Calculated properties

harmonic transition-state theory on r2SCAN+rVV10//rev-vdW-DF2 gives TaCl<sub>4</sub>* → TaCl<sub>3</sub>* + Cl* on the Si-terminated TaSi<sub>2</sub>(10-12) surface (remark: the same calculation in rev-vdW-DF2 missed its lab check on barriers) a log10 of the forward rate coefficient in s⁻¹ at 200 °C of 12.3, a log10 of the forward rate coefficient in s⁻¹ at 300 °C of 12.3 and a log10 of the forward rate coefficient in s⁻¹ at 400 °C of 12.3.
DFT-r2SCAN predicts that an O atom (bonded to 4 In; 3.49 Å from the defect) at interstitial H (charge +1; as a hydroxyl; nearest metals Zn at 2.3 Å, Zn at 2.5 Å, In at 2.7 Å, Zn at 2.7 Å and In at 2.9 Å) in amorphous In-Zn oxide (In:Zn = 1:1) (remark: not checked against measurements; a learned potential made the glass; includes a lasting rearrangement of the glass; without the cell's charged background, about 0.2 eV higher per unit of positive charge; with the core hole its sign may differ) has an initial-state O 1s core-level binding energy shift relative to the O average in the defect-free film of 0.17 eV and a defect-induced initial-state shift in the O 1s binding energy of the same atom of 0.02 eV.
DFT-r2SCAN gives the V<sub>In</sub>–Hf<sub>In</sub> center in cubic indium(III) oxide (net charge -2, on 6-fold In (In–O distance 2.18 Å) and 6-fold In (In–O distances 2.13 to 2.23 Å) sites) a Bader charge of one O atom 1.5 Å from the defect center of -1.27 e, a Bader charge of one O atom 1.6 Å from the defect center of -1.28 e, a Bader charge on a single O atom at 2.8 Å from the defect centre, the lower of 2 distinct values there of -1.32 e, a q<sub>Bader</sub>(O) for one atom 2.8 Å from the defect center (higher of 2 distinct values at this distance) of -1.25 e, a Bader charge of one O atom 2.9 Å from the defect center of -1.32 e and an In Bader charge (mean of 2 atoms, 2.9 Å from defect centre) of 1.94 e.
r2SCAN+rVV10 gives a 6-atom W cluster on the bare GaN(10-10) surface (most stable three-dimensional or standing geometry) a shortest W-W bond length in the cluster of 2.31 Å, a shortest adsorbate–N(surface) distance of 2.06 Å, a net Bader charge of the cluster of 1.85 e, a cluster net spin magnetic moment from Hirshfeld analysis of 0.0 μ_B and a binding energy of the cluster to the surface, relative to the free cluster in the same frozen geometry (positive if bound) of 11.83 eV.
HSE06 on r2SCAN+rVV10 geometries gives antipolar orthorhombic (Pbca) Hf<sub>0.5</sub>Zr<sub>0.5</sub>O<sub>2</sub> doped with 6.25 cat.% La, charge-compensated by oxygen vacancies on 1.56% of the O sites (epitaxially strained to the (111) plane of the polar phase at +2% biaxial strain, in its own lowest-energy orientation, single Hf<sub>15</sub>Zr<sub>15</sub>La<sub>2</sub>O<sub>63</sub> SQS) (remark: not checked against measurements) a highest occupied level relative to that of the polar Pca2_1 film, aligned at the anions of -0.06 eV and an anion-aligned conduction band edge, with the polar Pca21 film's conduction band edge as zero of 0.24 eV.
ωB97M-V//r2SCAN+rVV10 predicts that (cyclopentadienyl)tris(dimethylamido)hafnium adsorbed on a full inhibitor layer of ethanethiol (bound by EtSH + OH* → C2H5S* + H2O; 3.3 per nm²), less one molecule per cell, on amorphous HfO<sub>2</sub> surface bearing 6.7 OH groups per nm² (1.19 nm² periodic slab model) (remark: not checked against measurements; one patch of a glass that a learned potential made) has a molecular ΔE<sub>ads</sub> (negative for binding) of -1.40 eV.
unimolecular rate theory on CCSD(T)//PBE0-D3(BJ) gives gaseous cyclo[C(CHCH2)CHCHCHCHCH] (10 Pa in 100 Pa of N2) (remark: the same calculation in ωB97M-V missed its lab check on main-group rates; faster routes may be missing) a log10 of an upper bound on the total one-step unimolecular decomposition rate in s⁻¹ at 100 °C of -43.6, a log10 of an upper bound on the total one-step unimolecular decomposition rate in s⁻¹ at 200 °C of -30.8, a log10 of an upper bound on the total one-step unimolecular decomposition rate in s⁻¹ at 300 °C of -22.4 and a log10 of an upper bound on the total one-step unimolecular decomposition rate in s⁻¹ at 400 °C of -16.5.
ωB97M-V/SMD//B3LYP-D4 predicts that the intermediate in the aqueous cleavage of the Ga-O bond of GaF2(H2O)-OGa(OH)2(H2O) (a cluster model of Ga2O3) by H2O2 (keeping its O-O bond) (3 further explicit waters, etchant at 1 mol/L, a path on which the metal first binds the new group; at this point: with the bond whole and a new group other than water on the metal) has a Wiberg bond index (WBI) for the Ga-O bond to the departing group of 0.41, an IAO charge on the central Ga atom of 1.37 e and an IAO partial charge of the leaving oxygen atom of -0.82 e.
transition-state theory on rev-vdW-DF2//r2SCAN+rVV10 predicts that the reaction [C4H7O2]* + MoO2Cl2 → Cl* + [C4H7O2]MoO2Cl at a full inhibitor layer of butanoic acid (bound by nPrCOOH + NH2* → C4H7O2* + NH3; 4.3 per nm²) on amorphous Si<sub>3</sub>N<sub>4</sub> film surface with NH<sub>2</sub> and NH site densities of 4.3 and 4.3 nm⁻², respectively (1.16 nm² supercell, gas pressure 10 Pa) (remark: not checked against measurements; a higher saddle may lie on the way; from a constrained structure, not a true saddle; its edge-sharing tetrahedra may be unusually reactive; one patch of a glass that a learned potential made; other bonds change too; the slab has a lower form; the true top may be higher; with estimated vibrations) has a common logarithm of the forward reaction rate coefficient (per second, from the adsorbed state) at 400 °C of -11.4.
ωB97M-V/C-PCM//B3LYP-D4 gives the aqueous cleavage of the Si-O bond of Si(OH)3-OAl(OH)2(H2O) (a cluster model of a silicate of Al) by water (helped by H3PO4) (3 further explicit waters, etchant at 1 mol/L, associative path) (remark: this method missed its lab check; the metal has fewer neighbors than in many solids, so may react far more easily than its film; the metal may hold too few waters; forms with a further bridge, which can be much lower, were left out) a Gibbs free energy barrier at 25 °C (largest rise from the reactants or any preceding minimum) of 81.7 kJ mol⁻¹ and a common logarithm of the transition-state theory (TST) rate per bond per second in 1 molar etchant at 25 °C of -1.5.
HISS gives N occupying the oxygen site in amorphous 10:1:1 In-Ga-Zn oxide (O site coordinated by one Zn (1.97 Å), two In (2.13, 2.21 Å) and one Ga (2.15 Å) in the pristine host, Fermi level at CBM, relative to ½N<sub>2</sub> and ½O<sub>2</sub>) (remark: a learned potential made the glass; not checked against measurements, and a related check on crystals missed; one site in one model) a ΔE<sub>f</sub> (charge +1) of 5.78 eV and a ΔE<sub>f</sub> (charge -1) of 4.40 eV.
DFT-r2SCAN predicts that Si dangling bond back-bonded to two N and one O near the Si<sub>4</sub>O<sub>5</sub>N<sub>2</sub>/Si(001) interface (4.1 Å into the amorphous Si4O5N2 from interface 1, total charge 0, reaction: Si-Cl + H2O → Si-OH + HCl) (remark: one path at one site in one model; an end point may not be fully relaxed; not checked against measurements) has a reverse energy barrier of 0.79 eV.